DFT results

crystal, symmetry, system, method, remark, surface formation energy [J/m2]
cesium zirconium fluoride (CsZr3F13), P6_3mc, (10-10) surface plane, r²SCAN, -, 0.47
Th9La3Sb13Te3(3-2-12) surface, R3, -, r²SCAN+rVV10, -, 1.07
lanthanum rhenium oxide (La2Re3O9), Imma, (501) surface plane, r²SCAN, -, 1.23
protactinium ruthenium boride (PaRu3B), Pm-3m, (221) surface plane, r²SCAN, -, 2.69
titanium phosphide (Ti2P), Pnnm, (310) surface plane, r²SCAN, -, 2.28
Co15Ni2Pd intermetallic, P-31m, (0001) surface plane, r²SCAN, -, 2.00
L12 Pt3Ti(111) surface, Pm-3m, -, r²SCAN, -, 1.84
LiMo4Co5Ge5, I-4, "(101) surface, no spin", r²SCAN+rVV10, may be polar, 2.66
OsCu2Zn3, Cmmm, (511) surface, r²SCAN, -, 1.61
Fe7Co3Al10 intermetallic, P2/m, (212) surface plane, r²SCAN, -, 2.14
Y3SiN4F(10-10) surface, P6_3mc, -, r²SCAN, may be polar, 1.79
epsilon-CoSi(210) surface, -, spin-unpolarized, r²SCAN, -, 2.25
UTi intermetallic, P6/mmm, (10-13) surface plane, r²SCAN, -, 2.05
PdSi2P3(100) surface, Imm2, -, r²SCAN, -, 0.91
Mn3Pd4In intermetallic, Pmma, (410) surface plane, r²SCAN, -, 1.34
scandium iron carbide (ScFeC), P4_2/mmc, (001) surface plane, r²SCAN, -, 2.13